glassy Te54Ga26Sb20 was studied in r2SCAN+rVV10 (remark: a learned potential made the glass), where its mass density ρm equals 5.541 g/cm^3, its Young's modulus E equals 27.288 GPa, its mean number of nearest neighbours equals 3.040, its mean bond length ⟨d⟩ equals 2.736 angstrom and its energy of formation ΔEf equals -0.178 eV atom⁻¹.